{"formula": "ZnCdSi2O6", "sg": "Cm, #8", "case": "biaxially strained by -1.5% in the (010) plane", "xc": "PBEsol", "lattice constant a [Å]": 11.36, "unit-cell parameter b [Å]": 2.864, "c [Å]": 5.878, "volumetric mass density [g cm⁻³]": 5.808, "mean NN distance [Å]": 1.810, "shortest center-to-vertex distance in the Zn coordination polyhedron [Å]": 1.921}
{"formula": "Y4BiAsO4", "sg": "C2/m, #12", "xc": "PBEsol", "lattice constant a [Å]": 13.48, "unit-cell parameter b [Å]": 3.810, "c [Å]": 7.542, "volumetric mass density [g cm⁻³]": 6.262, "mean NN distance [Å]": 2.428, "cell angle beta (conventional cell) [degrees]": 105.6}
{"formula": "TiReS4", "sg": "P-6m2", "case": "at 2 GPa", "xc": "rev-vdW-DF2", "lattice constant a [Å]": 3.268, "c [Å]": 11.04, "volumetric mass density [g cm⁻³]": 5.891, "mean NN distance [Å]": 2.407, "shortest center-to-vertex distance in the Ti coordination polyhedron [Å]": 2.415, "d_max from Ti to its first coordination shell [Å]": 2.415}
{"formula": "HfTiSi2O8", "sg": "I-4m2", "case": "+2.4% biaxial strain in the (001) plane", "xc": "PBE", "lattice constant a [Å]": 6.656, "c [Å]": 5.877, "volumetric mass density [g cm⁻³]": 5.236, "mean NN distance [Å]": 1.725, "shortest center-to-vertex distance in the Hf coordination polyhedron [Å]": 2.152, "d_max from Hf to its first coordination shell [Å]": 2.239}
{"formula": "La3PbC", "sg": "Pm-3m", "xc": "PBEsol", "lattice constant a [Å]": 5.167, "volumetric mass density [g cm⁻³]": 7.655, "mean NN distance [Å]": 2.798}
{"formula": "ZrReS2Te2", "sg": "P-6m2", "case": "at 1.5 GPa", "xc": "r2SCAN+D3(BJ)", "lattice constant a [Å]": 3.373, "c [Å]": 13.40, "volumetric mass density [g cm⁻³]": 7.504, "mean NN distance [Å]": 2.662, "shortest center-to-vertex distance in the S coordination polyhedron [Å]": 2.406, "d_max from S to its first coordination shell [Å]": 2.406}
{"formula": "AgBiV4O12", "sg": "P-1, #2", "case": "[010] axis strained uniaxially by +3%", "xc": "PBE", "lattice constant a [Å]": 5.667, "unit-cell parameter b [Å]": 7.506, "c [Å]": 7.181, "volumetric mass density [g cm⁻³]": 4.175, "mean NN distance [Å]": 1.796, "shortest center-to-vertex distance in the V coordination polyhedron [Å]": 1.632}
{"formula": "HfZrNbN3", "sg": "Imm2, #44", "case": "biaxially strained by +0.75% in the (100) plane", "xc": "PBE", "lattice constant a [Å]": 3.178, "unit-cell parameter b [Å]": 4.537, "c [Å]": 9.723, "volumetric mass density [g cm⁻³]": 9.585, "mean NN distance [Å]": 2.243, "shortest center-to-vertex distance in the Zr coordination polyhedron [Å]": 2.269}